formula & symmetry & system & theory & remark & result \\
\hline
thin-film GaN(0001) capacitor (wurtzite phase, MoO2-terminated SrMoO3(001) electrodes, short-circuited) & - & ferroelectric thickness 8 cation layers, mismatch strain applied to the cubic perovskite SrMoO3, abrupt junctions, one domain & PBEsol on r2SCAN+rVV10 geometries & not checked against measurements; a band edge is near the Fermi level in r2SCAN+rVV10, so carriers may spill into the film & E⊥ in the film (normal to the film plane, negative if opposing P) -6.0 MV/cm \\
AlIr & Pm-3m, no. 221 & bound He–vacancy pair, with the vacancy on the Al site, & r2SCAN+rVV10 on rescaled r2SCAN geometries & not checked against measurements; the real crystal is probably full of vacancies, unlike this ideal one & base-10 logarithm of the number of vacancies per host atom needed to bind half of the helium atoms at 100 °C -58.4; base-10 logarithm of the number of vacancies per host atom needed to bind half of the helium atoms at 400 °C -32.2; base-10 logarithm of the number of vacancies per host atom needed to bind half of the helium atoms at 800 °C -20.0 \\
Al(CH3CH(CH2)CH3)Cl2* → Al(CH3CH(CH2)CH3)Cl* + Cl* on the Al-terminated NiAl(100) surface & - & - & rev-vdW-DF2 & this method missed its lab check & activation energy from the adsorbed reactant 0.23 eV; transition-state energy relative to the gas-phase reactant -2.48 eV \\
wurtzite GaN & P6_3mc, no. 186 & sulfur–lithium complex (S_N–Li_Ga), net spin moment: 1 μB for charge 0, 0 μB for charge -1 & DD-r2SCAN & such values missed their lab check & full width at half maximum of the emission band at 0 K for electron capture at charge 0 0.46 eV \\
hydroxylated m-HfO2(-111) slab with 2.3 singly coordinated and 2.3 bridge-bonded OH groups per nm² of surface & - & C atom (in CH3Cl2Si; bonded to 3 H and Si) of reacted SiMeCl3 (split into CH3Cl2Si (on Hf and O) and Cl (on Hf)), surface coverage 0.76 nm⁻² & r2SCAN+rVV10 & other products may be lower & bond length d(C-H) 1.09 Å; bond length d(C-Si) 1.83 Å; height along the surface normal, measured from the adsorbate-free slab's topmost heavy atom 2.8 Å \\
amorphous In-Ga-Zn oxide (In:Ga:Zn = 3:2:1) & - & O atom (bonded to 3 In; to 4 In without the defect; 2.41 Å from the defect) at an O vacancy holding one H (charge +1; as H on metal; the missing O was bonded to 2 In, 1 Ga and 1 Zn; nearest metals Ga at 1.9 Å, Zn at 2.1 Å, In at 2.3 Å, In at 2.7 Å and In at 3.2 Å) & r2SCAN & such values missed their lab check; a learned potential made the glass & ¹⁷O NMR quadrupolar coupling parameter C_Q 4.61 MHz; EFG tensor asymmetry 0.60 \\
vapor-phase conversion of NbBr5 to Nb(CH3N(CH3)NH)Br4 by protonolysis with (CH3)2NNH2 (byproduct HBr) & - & - & ωB97X-D3(BJ) & - & Nb-N distance (new bond, first product) 1.90 Å; Mayer bond index for the Nb-N bond formed in the first product 1.63; Hirshfeld charge of Nb in the first product 0.67 e; H-Br distance (new bond, second product) 1.42 Å; Mayer bond order of the new H-Br bond in the second product 0.99 \\
gaseous Si(OH)(OtBu)3 & - & name: tris(tert-butoxy)(hydroxy)silane & binary-encounter-Bethe (BEB) theory on G0W0 levels//ωB97X-D3(BJ) & not checked against measurements & electron energy at the ionization cross section maximum 78 eV \\
gaseous NbPhF4 & - & name: tetrafluoro(phenyl)niobium & PBE0-D3(BJ)//ωB97X-D3(BJ) & not checked against measurements & VIE 9.65 eV; adiabatic ionization energy 9.22 eV; EA_v 1.25 eV; adiabatic electron affinity (EA_a) 1.79 eV; anion VDE 2.31 eV \\
isolated Pd atom adsorbed on the basal plane of single-layer 1T-PtSe2 & - & no reaction with the surface & PBEsol & the same calculation in r2SCAN+rVV10 missed its lab check & Eb = E_slab + E_atom − E_slab+atom 2.84 eV \\
zincblende BN & - & vacancy–oxygen complex (V_B–O_N), charge -1, spin 1/2, about Cs symmetry, nucleus: B with 4 N at 1.52 to 1.59 Å, 1.52 Å from the atom with the most spin, mean of 2 alike & r2SCAN on HSE06 geometries & in a test radical the isotropic part was over 25% off the all-electron value & ¹¹B Fermi contact term A_iso -19.2 MHz; ¹¹B anisotropic hyperfine constant b (A∥ = a + 2b) 2.61 MHz \\
Al8As7Sb & F-43m, no. 216 & silicon at an interstitial site, chemically ordered alloy & r2SCAN with HSE06 band edges & a lower state may be missing; a charge may not be stable & transition level ε(+2/+1) measured from the VBM 1.10 eV; transition level ε(+2/+1) measured down from the CBM 0.55 eV; transition level ε(+1/0) measured from the VBM 1.19 eV; transition level ε(+1/0) measured down from the CBM 0.46 eV \\
Ta at the Si site of the Σ5 (310) symmetric tilt grain boundary about [001] in fluorite CoSi2 & - & 1.12 at/nm² of solute & RPBE & not checked against measurements; a lower structure may exist & E_seg (best site, relative to the matching site in bulk CoSi2, negative if bound) -1.03 eV \\
surface reaction CH3OH(ads) → CH3(ads) + OH(ads) on N(CH3)2-covered Mo(110) (4.5 N(CH3)2 per nm²) & - & 1.12 nm² surface supercell & harmonic transition-state theory on optB88-vdW//rev-vdW-DF2 & the same calculation in rev-vdW-DF2 missed its lab check on clean surfaces' barriers; the layer rearranges into a higher form than its reference, and a lower one may exist; only an estimate, as no saddle converged & log10 of the forward rate coefficient in s⁻¹ at 200 °C 5.8; log10 of the forward rate coefficient in s⁻¹ at 300 °C 7.1; log10 of the forward rate coefficient in s⁻¹ at 400 °C 8.0; log10 of the reverse rate constant in s⁻¹ at 300 °C, per site at unit coverages -5.9; log10 of the probability of reaction per impinging gas molecule at 300 °C, provided the layer does not block it -5.6 \\
OH-covered amorphous SiO2 (4.1 nm⁻²) & - & etch step (*O)2SiF(OH) + HF(g) + NH3(g) → (*O)2SiF2 + H2O(g) + NH3(g) (HF replacing OH, with NH3 as the proton's relay), Si site with initial d(Si–F) = 1.59 Å and d(Si–O) = 1.59, 1.61, 1.63 Å, 1.45 nm² supercell & r2SCAN+rVV10 & one patch of a glass that a learned potential made; one site of one small amorphous model; the reference surface relaxed to a lower form; the surface is metastable, as it has a lower form & ZPE correction to the reaction energy (separated reactants → separated products) 0.01 eV \\
CdS & F-43m, no. 216 & under uniaxial tension along [100], all other stress components relaxed & RPBE & the same calculation in r2SCAN missed its lab check; in r2SCAN an instability sets in before the peak & ideal tensile strength (ITS, first local maximum in true stress) 18.9 GPa \\
4H-CSi & - & nitrogen–beryllium complex (N_C–Be_Si), 4H polytype, charge 0, spin 1/2, on the hexagonal site of C and the hexagonal site of Si, about Cs symmetry, nucleus: C with 4 Si at 1.88 to 1.89 Å, 2.98 Å from the atom with the most spin & HSE06 & - & ¹³C hyperfine A-tensor eigenvalue closest to zero 4.15 MHz; ¹³C hyperfine tensor eigenvalue with the second-largest absolute value 4.46 MHz; A(¹³C) principal value (largest in magnitude) 16.9 MHz; core spin-polarisation contribution to the ¹³C Fermi contact term -4.47 MHz \\
reaction Ir(MeCp)(chd)* → Ir(MeCp)* + chd* on Ir(100) & - & chd: 1,3-cyclohexadiene & RPBE//rev-vdW-DF2 & this method puts whole depositions too far uphill; an adsorbate's ring lies on the surface, and has nearly left its metal & energy change of the surface reaction, each species adsorbed on its own -1.49 eV \\
amorphous In-Ga-Zn oxide (In:Ga:Zn = 1:3:6) & - & Ga atom (bonded to 4 O; 1.99 Å from the defect) at an O vacancy (charge +2; the missing O was bonded to 2 Ga and 1 Zn; nearest metals Ga at 1.6 Å, Ga at 2.0 Å, Zn at 2.4 Å, Ga at 3.3 Å and Zn at 3.3 Å) & r2SCAN & not checked against measurements; a learned potential made the glass; includes a lasting rearrangement of the glass; without the cell's charged background, about 0.2 eV higher per unit of positive charge; with the core hole its sign may differ & initial-state Ga 1s binding energy relative to the average for gallium in the defect-free film 0.25 eV; initial-state Ga 1s core-level binding energy shift relative to the same atom in the defect-free structure 0.17 eV \\
reaction NiH(tmeda)Cl* → Ni(tmeda)Cl* + H* on Al-terminated Ni2Al3(10-11) & - & tmeda: tetramethylethylenediamine & harmonic transition-state theory on optB88-vdW//rev-vdW-DF2 & the same calculation in rev-vdW-DF2 missed its lab check on barriers & log10 of the forward rate coefficient in s⁻¹ at 200 °C 8.6; log10 of the forward rate coefficient in s⁻¹ at 300 °C 9.5; log10 of the forward rate coefficient in s⁻¹ at 400 °C 10.1; log10 of the reverse rate constant in s⁻¹ at 300 °C, per site at unit coverages 8.2 \\
GaSb-I & - & manganese at an interstitial site & r2SCAN+rVV10 with HSE06 band edges & an unsure finite-size correction; a lower state may be missing; such peaks were too low in GaN & emission peak energy for radiative hole capture in charge state +1 0.30 eV \\
α-Al2O3 & R-3c & Mo on Al's site, charge -1, spin 1, about C3 symmetry, nucleus: O with 3 Al at 1.80 to 2.00 Å and 1 Mo at 2.12 Å, 2.12 Å from the atom with the most spin, mean of 3 alike & HSE06 & - & oxygen-17 hyperfine interaction tensor eigenvalue closest to zero 1.86 MHz; ¹⁷O HFC principal value Aii (second largest in magnitude) -2.15 MHz; oxygen-17 hyperfine interaction tensor eigenvalue farthest from zero 4.11 MHz; core correction A1c to the ¹⁷O Fermi-contact hyperfine coupling 1.00 MHz \\
Mg at the Σ5 symmetric tilt grain boundary with [001] tilt axis and (310) GB plane in bcc W & - & preferred segregation site, areal solute density 1/0.79 nm⁻² & r2SCAN & - & closest Mg-W separation at the solute atom 2.61 Å; Bader charge of the Mg solute 1.56 e; Voronoi atomic volume of segregated Mg 17.5 Å3 \\
SiH on Rh(100) & - & - & r2SCAN+rVV10//rev-vdW-DF2 & the same calculation in rev-vdW-DF2 missed its lab check & formation energy referenced to gas-phase SiH4 and H2 -2.79 eV \\
wurtzite AlN & - & hafnium–hafnium complex (Hf_Al–Hf_Al), charge -1, spin 1/2, about Cs symmetry, nucleus: N with 2 Al at 1.77 to 1.83 Å and 2 Hf at 2.09 Å, 2.09 Å from the atom with the most spin & PBEsol on HSE06 geometries & the sign means little, as η is near 1 & CQ(¹⁴N) -0.70 MHz \\
gaseous SiHBrI & - & name: bromoiodosilyl radical & G0W0@ωB97X-D3(BJ)//ωB97X-D3(BJ) & not checked against measurements & EB of occupied level 13 (numbered from the HOMO, degenerate levels grouped) 24.7 eV \\
interstitial C near the interface of nitrided SiO2 on the polar faces of 4H-SiC & - & 0.6 Å into the amorphous SiO2 from interface 2, the C face, (000-1), of 4H-SiC against nitrided SiO2, bonded to 1 C + 1 O at charge +2, bonded to 1 C + 1 O + 1 Si at charge -2 & r2SCAN & one site in one model; one charge is only metastable; includes a wider rearrangement of the stack; the defect moves or rebonds away from this site; the same calculation in HSE06 missed its lab check & thermodynamic charge-state transition energy (0/-1) measured from the valence band top of 4H-SiC 2.68 eV; thermodynamic charge-state transition energy (-1/-2) measured from the valence band top of 4H-SiC 3.64 eV \\
amorphous oxide of Ga and Zn in the atomic ratio 2:1 & - & 13 O atoms (those within 4 Å of the defect) at interstitial H (charge -1; as H on metal; nearest metals Ga at 1.5 Å, Ga at 3.3 Å, Zn at 3.3 Å, Ga at 3.3 Å and Ga at 3.4 Å) & r2SCAN & not checked against measurements; a learned potential made the glass; usually not the lowest form at this charge; includes a lasting rearrangement of the glass; without the cell's charged background, about 0.2 eV higher per unit of positive charge & site-averaged initial-state O 1s CLBE shift relative to the same sites without the defect 0.04 eV \\
the aqueous cleavage of the Si-O bond of Si(OSiH3)3-OH (a cluster model of SiO2) by HO2⁻ (keeping its O-O bond) & - & 3 further explicit waters, etchant at 1 mol/L, associative path & r2SCAN-D4/SMD//B3LYP-D4 & this method missed its lab check & ΔG(separated reactants → product complex) at 25 °C 12.1 kJ/mol \\
first saddle point along the reaction coordinate for Si–O cleavage by NH2O⁻ in water (SiO2 modeled as a Si(OSiH3)2(OH)-OSiH3 cluster) & - & 3 further explicit waters, etchant at 1 mol/L, associative path; at this point: Si-O forms and 2 H transfers & B3LYP-D4/C-PCM & - & magnitude of the imaginary frequency ν‡ 123 cm-1 \\
dissociation of adsorbed AlI3 into AlI2* and I* on the Al/Sc-terminated (111) surface of Al3Sc at a Cp precoverage of 3.0 nm⁻² & - & 2.03 nm² surface supercell & optB88-vdW//rev-vdW-DF2 & the same calculation in rev-vdW-DF2 missed its lab check on clean surfaces' barriers; an adsorbed state may be short-lived; may include a further rebuilding of the surface & activation energy from the adsorbed reactant 0.47 eV \\
Y- and F-doped o-Hf0.5Zr0.5O2 (Pca2₁), Y on 3.12% of cation sites and F on 1.56% of anion sites & - & stress-free, Zr16Hf15YO63F SQS supercell, one configuration & PBEsol & not checked against measurements & a-axis lattice constant 5.250 Å; b-axis length 5.044 Å; cell length c 5.070 Å \\